[r2SCAN+rVV10] amorphous HfO2 with 6.7 OH per 100 Å² of surface, reaction O-H* + HfCp(NMe2)3 → O-Hf(C5H5)(NMe2)2* + HNMe2 (HfCp(NMe2)3 = (cyclopentadienyl)tris(dimethylamido)hafnium) at a full inhibitor layer of trichloro(propyl)silane (bound by Si(nPr)Cl3 + H* → SiC3H7Cl2* + HCl; 2.5 per nm²), 1.19 nm² cell (remark: not checked against measurements; a spectator ligand has slipped on or left its metal; one patch of a glass that a learned potential made): reaction energy (from the separated reactants to the adsorbed products) = 1.26 eV
[r2SCAN+rVV10] a-MgAl2O4, reaction Al-O + H2O → Al-OH + H-O of one molecule with one Al-O bond, at one 1.75 Å bond picked for a low product, with the attacked Al bonded to 4 O, and the leaving O to 2 Al and 1 Mg at angles of 96° and 132° to the bond (remark: this method missed its lab check on reaction energies; a learned potential made the glass; other bonds change too; the search is unsure in glasses with a metal; the molecule falls apart with no barrier; the attacked bond doesn't fully break; includes a lasting rearrangement of the glass): reaction energy (from the free gas and the empty glass, negative if favourable) = -1.25 eV